Computed values

Zn<sub>2</sub>Al<sub>2</sub>Ge in I4/mmm / vdW-DF-cx / net spin moment: 0.00 μ_B/atom
PbTiO<sub>3</sub> in R3m / HSE06 / net spin moment: 0.00 μ_B/atom
tiemannite (HgSe) / vdW-DF3-opt2 / net spin moment: 0.00 μ_B/atom
RuTeSe in Pmn2<sub>1</sub> / HSE06 / net spin moment: 0.00 μ_B/atom